Computed values

Compound & System & Theory & Remark & Result \\
\hline
TiN(100) (clean surface) & reaction [C4H9S]* + Y(MeCp)3 → MeCp* + [C4H9S]Y(MeCp)2 (Y(MeCp)3 = tris(methylcyclopentadienyl)yttrium) at a full inhibitor layer of butanethiol (bound by BuSH → C4H9S* + ½ H2; 5.6 per nm²), 1.78 nm² cell & rev-vdW-DF2//r²SCAN+rVV10 & not checked against measurements; an inhibitor lifts off the surface, over an unknown barrier; from a constrained structure, not a true saddle; its electronic state is in doubt; the reference layer relaxed to a lower form & activation energy E$_{a}$ referenced to the adsorbed state 5.32 eV \\
Ru(0001) (clean surface) & reaction Hf(MeCp)2Me2 → C14H19Hf* + H* (by C-H scission; Hf(MeCp)2Me2 = dimethylbis(methylcyclopentadienyl)hafnium), 1.57 nm² cell & rev-vdW-DF2//r²SCAN+rVV10 & r2SCAN+rVV10 missed its lab check on barriers; a higher saddle may lie on the way; a lower path may exist & apparent barrier (transition state vs. separated reactants) -2.10 eV \\
wurtzite CoO(0001) with 5.7 bridging OH per nm² (a model of cobalt's native oxide) & reaction HfCl4 → HfCl3* + Cl* at a full inhibitor layer of butylphosphonic acid (bound by BuPO3H2 → PC4H10O3* + H*; 2.8 per nm²), less one molecule per cell,, 1.40 nm² cell, gas at 10 Pa & transition-state theory on rev-vdW-DF2//r²SCAN+rVV10 & not checked against measurements; from a constrained structure, not a true saddle; no saddle was found; this method nearly closes the oxide's gap; with estimated vibrations & log10(r$_{fwd}$ / s⁻¹) per site at 250 °C, reverse reaction neglected 4.1 \\
α-cristobalite SiO2(101) with 4.9 Si-H per nm² & reaction Ru(PhEt)(Et-chd) → Ru(PhEt)* + Et-chd (with further changes of bonds; Ru(PhEt)(Et-chd) = (1-ethyl-1,4-cyclohexadiene)(ethylbenzene)ruthenium), 1.63 nm² cell, gas at 10 Pa & transition-state theory on HSE06-D3(BJ)//r²SCAN+rVV10 & r2SCAN+rVV10 missed its lab check on sticking probabilities; a lower path may exist; an upper limit; from a constrained structure, not a true saddle; other bonds change too; with estimated vibrations & log10 of the site-normalized net reaction rate in s⁻¹ at 150 °C, with competing channels neglected -9.2; log10 of the site-normalized net reaction rate in s⁻¹ at 250 °C, with competing channels neglected -7.6; log10 of the site-normalized net reaction rate in s⁻¹ at 350 °C, with competing channels neglected -6.4; log10 of the site-normalized net reaction rate in s⁻¹ at 450 °C, with competing channels neglected -5.6 \\